Computed values

* rhombohedral CdTe (cadmium(II) telluride) [#160]: LDA bulk modulus 45 GPa [experiment: CdTe (cubic, F-43m): bulk modulus 42.4 GPa (298 K)]
* tetragonal HfTiNbGe [#99]: r²SCAN bulk modulus 137 GPa
* hexagonal CsRbPdGe2 [#187]: LDA bulk modulus 21 GPa
* Ti2CoAg [I4/mmm]: r²SCAN (remark: doubtful) bulk modulus 116 GPa
* monoclinic Mg3CdBeSeTe4 [#8]: MACE-MPA-0 (machine-learned potential) bulk modulus 41 GPa
* Zn6InO8 [Fm-3m]: MACE-MPA-0 (machine-learned potential) bulk modulus 101 GPa
* Co4ZnGa3 [R-3m]: PET-OMat-S (machine-learned potential) bulk modulus 172 GPa
* rhombohedral Cd7ZnSeTe7 [#160]: Stillinger-Weber (force field) bulk modulus 45 GPa
* orthorhombic Mo2RhNi [#59]: MACE-MPA-0 (machine-learned potential) bulk modulus 250 GPa
* cubic BeTiIrAl [#216]: PET-OMat-S (machine-learned potential) bulk modulus 177 GPa
* rhombohedral Ba4HgPb2 [#166], lattice fixed to that of Sr4HgPb2: SevenNet-l3i5 (machine-learned potential) bulk modulus 38 GPa
* Hf3Sc3CoSb2 [P-62m]: r²SCAN bulk modulus 97 GPa